r²SCAN on HSE06 geometries run on α-quartz silicon dioxide [P3_221, No. 154], complex formed by B on the Si site and Ga on the Si site, charge -1, spin 1/2, about C1 symmetry, nucleus: Si with 4 O at 1.60 to 1.63 Å, 3.17 Å from the atom with the most spin (remark: the isotropic part lacks core polarization) finished: ²⁹Si Fermi contact term = 3.20 MHz, ²⁹Si anisotropic hyperfine parameter b (with A∥ = a + 2b) = -0.50 MHz